Simulation summary

crystal & functional & result \\
\hline
Al0.1875Ga0.8125As0.875P0.125/Ge on GaAs(110) & HSE06 + SOC & hole barrier from the first layer into the second -0.742 eV; calculated first layer's gap 1.615 eV; calculated second layer's gap 0.711 eV \\
monoclinic LuTaO$_4$(010)/monoclinic Nb$_2$O$_5$(111) & r2SCAN+rVV10 with HSE06 band edges & valence offset (film less substrate) 0.05 eV; conduction offset (film less substrate) 1.65 eV \\
fcc Ni(111)/cubic BP(111)B stack & r2SCAN+rVV10 & shortest distance across 1.92 Å; interface dipole 0.35 eV \\
tetragonal CoSn$_2$(100)/rhombohedral Sb(0001) stack & r2SCAN+rVV10 & work of separation 0.56 J/m²; shortest distance across 2.93 Å; contact potential 0.11 eV \\